[r²SCAN + spin-orbit coupling] LuKGeS3 (space group #11): spin splitting of the valence band = 0.00 meV, valence-band spin-splitting coefficient α = 0.00 eV Å, conduction-electron spin splitting = 0.00 meV, spin-splitting parameter α of the conduction band = 0.00 eV Å
[r²SCAN + spin-orbit coupling] Na2SrSnS4 (space group R3c): spin splitting of the valence band = 0.00 meV, conduction-electron spin splitting = 0.00 meV
[r²SCAN + spin-orbit coupling] Rb3CuO2 (space group P21/c): spin splitting of the valence band = 0.00 meV, valence-band spin-splitting coefficient α = 0.00 eV Å, conduction-electron spin splitting = 0.00 meV, spin-splitting parameter α of the conduction band = 0.00 eV Å
[r²SCAN + spin-orbit coupling] SrAs2O6 (space group #15): spin splitting of the valence band = 0.00 meV, valence-band spin-splitting coefficient α = 0.00 eV Å, conduction-electron spin splitting = 0.00 meV, spin-splitting parameter α of the conduction band = 0.00 eV Å
[r²SCAN + spin-orbit coupling] AgF2 (silver fluoride) (space group #140): spin splitting of the valence band = 0.00 meV, valence-band spin-splitting coefficient α = 0.00 eV Å, conduction-electron spin splitting = 0.00 meV, spin-splitting parameter α of the conduction band = 0.00 eV Å
[r²SCAN + spin-orbit coupling] Fr2LiLaI6 (francium lithium lanthanum iodide) (space group #225): spin splitting of the valence band = 0.00 meV, valence-band spin-splitting coefficient α = 0.00 eV Å, conduction-electron spin splitting = 0.00 meV, spin-splitting parameter α of the conduction band = 0.00 eV Å
[r²SCAN + spin-orbit coupling] Cs3Ca2PaO6 (cesium calcium protactinium oxide) (space group #12): spin splitting of the valence band = 0.00 meV, valence-band spin-splitting coefficient α = 0.00 eV Å, conduction-electron spin splitting = 0.00 meV, spin-splitting parameter α of the conduction band = 0.00 eV Å
[r²SCAN + spin-orbit coupling] RbCaIrH6 (space group F-43m): spin splitting of the valence band = 470 meV, conduction-electron spin splitting = 0.00 meV, spin-splitting parameter α of the conduction band = 0.10 eV Å
[r²SCAN + spin-orbit coupling] ordered Rb0.4Na0.6I (space group #12): spin splitting of the valence band = 0.00 meV, valence-band spin-splitting coefficient α = 0.00 eV Å, conduction-electron spin splitting = 0.00 meV, spin-splitting parameter α of the conduction band = 0.00 eV Å
[r²SCAN + spin-orbit coupling] Li2PdF6 (lithium palladium fluoride) (space group #136): spin splitting of the valence band = 0.00 meV, valence-band spin-splitting coefficient α = 0.00 eV Å, conduction-electron spin splitting = 0.00 meV, spin-splitting parameter α of the conduction band = 0.00 eV Å
[r²SCAN + spin-orbit coupling] InHgBF4 (space group #12): spin splitting of the valence band = 0.00 meV, valence-band spin-splitting coefficient α = 0.00 eV Å, conduction-electron spin splitting = 0.00 meV, spin-splitting parameter α of the conduction band = 0.00 eV Å
[r²SCAN + spin-orbit coupling] NaLiCaCl4 (space group Imma): spin splitting of the valence band = 0.00 meV, valence-band spin-splitting coefficient α = 0.00 eV Å, conduction-electron spin splitting = 0.00 meV, spin-splitting parameter α of the conduction band = 0.00 eV Å
[r²SCAN + spin-orbit coupling] Nb9VO25 (space group I-4): spin splitting of the valence band = 2 meV, conduction-electron spin splitting = 0.00 meV
[r²SCAN + spin-orbit coupling] InBS2 (space group #166): spin splitting of the valence band = 0.00 meV, valence-band spin-splitting coefficient α = 0.00 eV Å, conduction-electron spin splitting = 0.00 meV, spin-splitting parameter α of the conduction band = 0.00 eV Å
[r²SCAN + spin-orbit coupling] Nb2P4O15 (space group #2): spin splitting of the valence band = 0.00 meV, valence-band spin-splitting coefficient α = 0.00 eV Å, conduction-electron spin splitting = 0.00 meV, spin-splitting parameter α of the conduction band = 0.00 eV Å
[r²SCAN + spin-orbit coupling] Sn4OS3 (space group #31): spin splitting of the valence band = 0.00 meV, conduction-electron spin splitting = 0.00 meV, spin-splitting parameter α of the conduction band = 0.11 eV Å
[r²SCAN + spin-orbit coupling] N2TeS2 (space group #12): spin splitting of the valence band = 0.00 meV, valence-band spin-splitting coefficient α = 0.00 eV Å, conduction-electron spin splitting = 0.00 meV, spin-splitting parameter α of the conduction band = 0.00 eV Å
[r²SCAN + spin-orbit coupling] Ba2SrO3 (space group Fddd): spin splitting of the valence band = 0.00 meV, valence-band spin-splitting coefficient α = 0.00 eV Å, conduction-electron spin splitting = 0.00 meV, spin-splitting parameter α of the conduction band = 0.00 eV Å
[r²SCAN + spin-orbit coupling] Rb2SrGeCl6 (space group P21/c): spin splitting of the valence band = 0.00 meV, valence-band spin-splitting coefficient α = 0.00 eV Å, conduction-electron spin splitting = 0.00 meV, spin-splitting parameter α of the conduction band = 0.00 eV Å
[r²SCAN + spin-orbit coupling] BiSrO2Cl (space group #63): spin splitting of the valence band = 0.00 meV, valence-band spin-splitting coefficient α = 0.00 eV Å, conduction-electron spin splitting = 0.00 meV, spin-splitting parameter α of the conduction band = 0.00 eV Å
[r²SCAN + spin-orbit coupling] KNaThCl6 (potassium sodium thorium chloride) (space group #163): spin splitting of the valence band = 0.00 meV, valence-band spin-splitting coefficient α = 0.00 eV Å, conduction-electron spin splitting = 0.00 meV, spin-splitting parameter α of the conduction band = 0.00 eV Å
[r²SCAN + spin-orbit coupling] InGaWO6 (space group P-31c): spin splitting of the valence band = 0.00 meV, valence-band spin-splitting coefficient α = 0.00 eV Å, conduction-electron spin splitting = 0.00 meV, spin-splitting parameter α of the conduction band = 0.00 eV Å
[r²SCAN + spin-orbit coupling] NaIn3F6 (sodium indium fluoride) (space group #225): spin splitting of the valence band = 0.00 meV, valence-band spin-splitting coefficient α = 0.00 eV Å, conduction-electron spin splitting = 0.00 meV, spin-splitting parameter α of the conduction band = 0.00 eV Å
[r²SCAN + spin-orbit coupling] CaTaNbO6 (space group P-31c): spin splitting of the valence band = 0.00 meV, valence-band spin-splitting coefficient α = 0.00 eV Å, conduction-electron spin splitting = 0.00 meV, spin-splitting parameter α of the conduction band = 0.00 eV Å